r2SCAN+rVV10 gives SiH2(NHtBu)2 adsorbed on bare MgO(100) (undissociated, 0.71 molecules/nm²) a substrate deformation energy E_def,sub of 0.55 eV, an E_def(adsorbate) of 2.22 eV, an interaction energy of adsorbate and substrate frozen in their adsorbed geometries of -4.50 eV and a non-local dispersion part of the adsorption energy of -0.67 eV. r2SCAN+rVV10 gives the band of the antisymmetric Si-H stretch of SiH3 bonded to Ge (2 modes per cell) at the reacting site after the step Si2H6(g) → SiH3* + SiH3* (at the two atoms of one dimer (bare Si and bare Ge)) on otherwise H-terminated Si(001)-2×1 (cell area 2.4 nm²) (remark: not checked against measurements; the product may have lower forms) an absolute IR intensity A per cell (E-field perpendicular to the surface) of 9.5 km/mol. DFT-HSE06 predicts that the point defect Ga_P in zinc blende InP (F-43m) (charge -1, spin 1/2, about C1 symmetry, nucleus: In with 1 Ga at 2.55 Å and 3 P at 2.57 to 2.62 Å, 2.55 Å from the atom with the most spin) has a Voronoi spin population of the atom of 0.046 electrons, a N_s↑ − N_s↓ in the atom's PAW sphere of 0.010 electrons, a N_p↑ − N_p↓ in the atom's PAW sphere of 0.035 electrons and a d-projected spin magnetization within the atom's PAW sphere of 0.008 electrons. DFT (LDA) gives Sr5Ti4O13 in the Ruddlesden-Popper structure with lanthanum and sodium dopants on strontium sites (1 La and 1 Na in 2 formula units) (lowest-energy ordering found, relaxed to zero stress, SG C2, in-plane axes of the ideal Ruddlesden-Popper cell labeled a ≤ b) (remark: the same calculation in r2SCAN+rVV10 missed its lab check; functionals disagree on whether it's polar; the cell is polar, so this may be a frozen ferroelectric's response; its symmetry isn't settled) a soft-mode frequency along the a axis of 98 cm-1, a soft-mode frequency along the b axis of 19 cm-1, a soft phonon frequency for polarization along c of 138 cm-1, a Δε_soft/ε_ion along a of 0.24, a ratio of the soft-mode dielectric strength to the ionic permittivity along b of 0.30 and a soft-mode fraction of the ionic dielectric constant along c of 0.17. r2SCAN+rVV10 gives the reaction Si-OH + CH3OH → Si-OCH3 + H2O of one molecule with one Si-OH bond in SiO2 glass with six Si atoms per OH group (represented by Si36O75H6) (at one 1.61 Å bond picked for a low transition state, with the attacked Si bonded to 4 O, and the leaving O to 1 H and 1 Si at an angle of 120° to the bond, before the molecule comes) (remark: the glass is a bond-switching model) a net atomic charge on the attacked Si (Bader) of 3.26 e and a QTAIM charge of the leaving O atom of -1.46 e. r2SCAN+rVV10 predicts that a shorted capacitor of wurtzite Al0.67Sc0.33N (0001) on Pt(111) and under Nb-ended NbN(111) (8 cation planes thick, ordered alloy with zigzag chains of the rarer cation, fcc Pt and rock-salt NbN strained to fit the film, abrupt single-domain model, at the bottom electrode) (remark: this method missed its lab check; the top electrode is strained by up to 5.0%; a band edge is near the Fermi level in r2SCAN+rVV10, so carriers may spill into the film; includes any change in the interface's bonding) has a change in the interfacial barrier E_C − E_F on ferroelectric switching (P away from minus toward the electrode) of -0.65 eV and an effective screening length of the metal–ferroelectric interface of -0.028 Å. r2SCAN+rVV10 predicts that the band of the Si-O stretch of OH bonded to Si (mixed with the motion of the slab's own bonds; bend of OH bonded to Si; the lower in wavenumber of 2 such; 2 modes per cell) at the reacting site after the step Mg-O-H* + HfCl4 → Mg-O-HfCl3* + HCl (earlier: MgCp2 binds at O-H and loses Cp as CpH, then H2O replaces the grafted group's Cp with OH, releasing CpH) on α-cristobalite SiO2(101) with 4.9 single silanols per nm² (1.6 nm² cell) (remark: such values missed their lab check in r2SCAN+rVV10; the product may have lower forms) has a position of the band's lowest-lying mode in the harmonic approximation of 926 cm-1 and a harmonic vibrational frequency of the band's highest mode of 932 cm-1. LC-ωPBE-D3(BJ)/SMD//B3LYP-D4 with no outer waters predicts that the aqueous conversion of [Co(H3SiO4)(OH)(H2O)4]⁺ (octahedral, singlet, ligand bound by 1 O, protonated at O ×3) to [Co(H3SiO4)(OH)(H2O)4]⁺ (octahedral, quintet, ligand bound by 1 O, protonated at O ×3) (ligand, in any protonation state: silicate) (remark: not checked against measurements) has a ΔG⦵ at 25 °C of 4.5 kJ mol⁻¹.